According to r2SCAN meta-GGA, Bi2AlRh3 (No. 193) has a net spin moment of 0.0 μB per atom.

At the r2SCAN meta-GGA level, C$_{2}$MoNTi$_{2}$ (#194) shows a volume of 10 Å³ per atom.

At the Boltzmann transport with scattering in proportion to the density of states (r2SCAN's bands fitted to HSE06's, with spin-orbit coupling) level, Ag$_{2}$GeMgTe$_{4}$ (#121) (temperature: 900, bands: hse06, doping: 19) shows a Seebeck coefficient α at 900 K for 10¹⁹ cm⁻³ electron doping with relaxation time τ ∝ 1/DOS of -172 μV K⁻¹ and a Seebeck coefficient at 900 K and a hole concentration of 10¹⁹ cm⁻³ (scattering rate proportional to the DOS) of 252 μV K⁻¹.

At the r2SCAN meta-GGA level, Ge$_{2}$OSi$_{6}$Y (#166) shows a ΔH$_{f}$ of -0.7 eV per atom.

According to Boltzmann equation in r2SCAN, LaO$_{4}$Ta (#14) (temperature: 300) has an orientationally averaged κ$_{lat}$ at 300 K from r2SCAN of 1.5 W m-1 K-1, a lattice thermal conductivity along the least conductive direction at 300 K (BTE, r2SCAN) of 1.34 W m-1 K-1, a r2SCAN Boltzmann-transport lattice thermal conductivity anisotropy (highest/lowest direction) at 300 K of 1.27, a mean relative phonon linewidth at 300 K (r2SCAN) of 3.9 % and an off-diagonal fraction κ$_{OD}$/κ$_{L}$ at 300 K (BTE, r2SCAN) of 43.83 %.

At the r2SCAN meta-GGA level, O$_{7}$Y$_{2}$Zr$_{2}$ (#40) shows a density ρ of 5.48 g cm⁻³, an energy relative to the most stable decomposition products of 40 meV per atom and a cohesive energy (E$_{coh}$) of 7.39 eV per atom.

According to AMSET without the carriers' screening of phonons (r2SCAN's bands fitted to HSE06's, with spin-orbit coupling), Ag$_{2}$CdSnTe$_{4}$ (#82) (temperature: 600, bands: hse06, carriers: electrons, doping: 19) has a relative contribution of polar optical phonons to electron scattering in the pure crystal at 600 K of 92 %, a Fröhlich scattering rate for electrons in the pristine material at 600 K of 23.9 per ps and a Seebeck coefficient calculated with AMSET at 600 K and an electron concentration of 10¹⁹ cm⁻³ of -131 μV K⁻¹.

At the r2SCAN meta-GGA level, α-B$_{3}$BiO$_{6}$ (#5) shows a density ρ of 4.93 g cm⁻³, an energy relative to the most stable decomposition products of 12 meV per atom and a cohesive energy (E$_{coh}$) of 6.09 eV per atom. In experiments on B3BiO6 (C2), the density is 4.9 g/cm³.

At the rev-vdW-DF2 level, ScInSb2B3N3Te6 (P3) shows a theoretical energy band gap of 0.4 eV.

According to r2SCAN meta-GGA, Ca3P2F4 (C2221) has a density ρ of 2.83 g cm⁻³ and a cohesive energy (E$_{coh}$) of 4.93 eV per atom.

According to derived from Berry phases under strain for piezoelectricity (r2SCAN+U, with HSE06's ε∞), Na2MgCrO4 (Pc) has a sensor FOM (clamped thin film) of 16.8 GV/m.

At the Boltzmann equation in PET-MAD, on a structure that the potential relaxed and DFT didn't level, CoO$_{6}$Y$_{3}$ (#148) (temperature: 300) shows a κ$_{C}$/(κ$_{P}$ + κ$_{C}$) at 300 K (phonon BTE, ML potential) of 4.03 %, a four-phonon scattering fraction for heat-carrying phonons at 300 K (BTE, MLIP) of 2.1 %, a phonon mean free path at which the normalized cumulative κ$_{L}$ reaches 0.5 (BTE with an MLFF, T = 300 K) of 77.7 nm, a phonon thermal conductivity along a at 300 K from the BTE with MLIP force constants of 11.09 W m-1 K-1, a BTE-calculated LTC along the b axis at 300 K using a machine-learning force field (MLFF) of 11.09 W m-1 K-1 and a phonon thermal conductivity along the c axis at 300 K from the BTE with an ML potential of 8.30 W m-1 K-1.

At the r2SCAN+rVV10 level, Br$_{5}$Ge$_{2}$Na (#5) shows a theoretical energy band gap of 2.3 eV.

According to r2SCAN meta-GGA, H$_{3}$NiSr (#63) has a volume of 12 Å³ per atom.

At the r2SCAN+rVV10 level, Rb$_{2}$Te$_{5}$ (#19) shows a theoretical energy band gap of 0.8 eV.

According to DD-r2SCANH with spin-orbit coupling, AgO$_{4}$Re (#88) has a theoretical energy band gap of 4.0 eV.